First-principles data

compound	space group	functional	volume [Å³/atom]
InSc2YN4	Imma	SevenNet-l3i5 (machine-learned potential)	12.8
Ca2BaPSb	P4mm	PBE0-1/3	38.1
Ni7Ca3Ge2	R-3m	HSEsol	14.7
Pb5SSe4	P-1	GGA-PBEsol	27.8
V4NiCoSe8	P-1	GGA-PBEsol	16.2
In2Cs2As2O	C2/m	GGA-PBEsol	29.1
Cu4Sr3BaO8	Cm	MACE-MPA-0 (machine-learned potential)	15.4
In3MgSr4	R-3m	HSE12s+SOC	34.4
CoIrSrO6	P312	r²SCAN	13.0
CdAgCuGeSe2Te2	P1	GGA-PBEsol	26.6
Ca6SbP5	P31m	PET-OMat-S (machine-learned potential)	25.8
Al2In2P3Sb	Cm	HSE06	24.8
CoCs3H6	Fm-3m	r²SCAN	17.8
TaWSi4	P4/mmm	SOGGA	13.7
ZrRb2Cl4Br2	C2/m	GGA-PBEsol	30.6
CuScOS	R-3m	r²SCAN	13.6